LDA predicts that Ag3AuSe2 in R32 has a DOS within ~0.4 eV of E_F of 0.102 states/eV per atom.